Calculated properties

According to CHGNet 0.3.0 (machine-learned potential), Ni2In3 in P-3m1, #164 (-1.2% [0001] uniaxial strain) has a strain energy of 0.771 meV atom⁻¹ and a uniaxial stress (+ tensile, − compressive) of -1.161 GPa.

According to MACE-MPA-0 (machine-learned potential), SrCuMnGe2 in I-4m2, #119 (+3% strain along [001], no Poisson relaxation) has a strain energy of 4.749 meV atom⁻¹ and a uniaxial stress (+ tensile, − compressive) of 2.479 GPa.

According to r2SCAN+D3(BJ), C10H8N2 in P21/c, #14 (+1% [001] uniaxial strain) has a strain energy of 0.009 meV atom⁻¹ and a uniaxial stress (+ tensile, − compressive) of 0.109 GPa.

At the r²SCAN level, hexagonal CrSi2 (+2% [11-20] uniaxial strain) shows a strain energy of 5.758 meV atom⁻¹ and a uniaxial stress (+ tensile, − compressive) of 7.798 GPa.

According to SOGGA, BeHg4Se5 in I-4, #82 (biaxially strained by -0.8% in the (100) plane) has a strain energy of 0.608 meV atom⁻¹ and an average of the two in-plane principal stresses (tension taken as positive) of -0.474 GPa.

According to PET-OMat-S (machine-learned potential), L12 PtNi3 (+3% [110] uniaxial strain) has a strain energy of 7.095 meV atom⁻¹ and a uniaxial stress (+ tensile, − compressive) of 5.820 GPa.

According to PET-OMAD-S+D3(BJ) (machine-learned potential), MgAl2GeO6 in P-3m1 (-0.8% biaxial strain in the (0001) plane) has a strain energy of 1.727 meV atom⁻¹ and an average of the two in-plane principal stresses (tension taken as positive) of -3.399 GPa.

At the r²SCAN level, MgCd2Hg2Te5 in I-4m2, #119 (-2% [001] uniaxial strain) shows a strain energy of 0.985 meV atom⁻¹ and a uniaxial stress (+ tensile, − compressive) of -0.419 GPa.

According to SOGGA, In5N2As2Sb in R3m, #160 (+2% strain along [0001], no Poisson relaxation) has a strain energy of 3.613 meV atom⁻¹ and a uniaxial stress (+ tensile, − compressive) of 2.565 GPa.

At the GGA-PBEsol level, NbAs2 in C2/m, #12 (biaxially strained by -2% in the (100) plane) shows a strain energy of 12.43 meV atom⁻¹ and an average of the two in-plane principal stresses (tension taken as positive) of -5.597 GPa.

According to MACE-MPA-0 (machine-learned potential), LaZrPd6 in P4/mmm, #123 (+0.75% [100] uniaxial strain) has a strain energy of 0.494 meV atom⁻¹ and a uniaxial stress (+ tensile, − compressive) of 1.196 GPa.

At the rVV10 level, Hf4TiS5Se5 in P3m1 (+2% biaxial strain in the (0001) plane, other dimensions held) shows a strain energy of 8.461 meV atom⁻¹ and an average of the two in-plane principal stresses (tension taken as positive) of 2.758 GPa.

According to MACE-MPA-0+D3(BJ) (machine-learned potential), HfZrVS6 in P3m1, #156 (+4.5% shear, axes [11-20] and [1-100]) has a strain energy of 5.507 meV atom⁻¹ and a shear stress of 2.324 GPa.

At the r²SCAN level, Rb2LiAuH6 in I4/mmm (+1% uniaxial strain along [100], other dimensions held) shows a strain energy of 0.042 meV atom⁻¹ and a uniaxial stress (+ tensile, − compressive) of 0.290 GPa.

According to N12, RhSb2 in P21/c (-2.4% uniaxial strain along [100]) has a strain energy of 5.021 meV atom⁻¹ and a uniaxial stress (+ tensile, − compressive) of -2.824 GPa.

According to EAM (force field), Pt3Cu4 in R3m, #160 (biaxially strained by +3% in the (10-10) plane) has a strain energy of 13.59 meV atom⁻¹ and an average of the two in-plane principal stresses (tension taken as positive) of 5.209 GPa.